First-principles data

Ti<sub>2</sub>Zr<sub>2</sub>N<sub>3</sub> [#12] by SOGGA -> formation energy -1.72 eV per atom
K2ZnF4 [I4/mmm] by HSE06+BSE -> binding energy of the lowest direct exciton 2.038 eV, energy of the lowest bright exciton 6.667 eV, refractive index at 589 nm with excitons 1.518
Ge<sub>2</sub>Si [#156] by GGA-PBEsol -> volume 21.7 Å³ per atom
RbMnSe<sub>2</sub> [#119] by HSE -> formation energy -0.89 eV per atom
K2CaH3F [Immm], +0.5% biaxial strain in the (001) plane by GGA-PBEsol -> theoretical smallest direct gap 3.201 eV
Ca<sub>3</sub>As<sub>2</sub>P [#189], uniaxial strain ε = -0.75% along [0001] by r²SCAN -> volume 25.4 Å³ per atom
TaSi [#63] by r²SCAN (remark: without LO-TO splitting) -> highest zone-center phonon 469 cm⁻¹
TiPd<sub>7</sub> [#225], ε<sub>biax</sub> = +1.5% in the (001) plane by PET-OMat-S (machine-learned potential) -> lowest optical phonon at the zone centre (negative if imaginary) 13.68 cm⁻¹